Computed values

orthorhombic CdMg3N2I2 (#35) by PBE+D3 -> mean electron mass 0.24 m_e
tetragonal La2RuAlO6 (lanthanum ruthenium aluminum oxide) (#87) by DFT (PBEsol) -> density of states within about 0.2 eV of the Fermi level 0.434 states/eV per atom, spin polarisation near the Fermi level -82.74 %, largest spin moment on one atom 0.703 μB
orthorhombic Sc2InN3 (scandium indium nitride) (#71) by DFT (LDA) -> mean electron mass 0.40 m_e
monoclinic CGeSi10 (#8) by DFT (LDA) -> density of states within about 0.4 eV of the Fermi level 0.071 states/eV per atom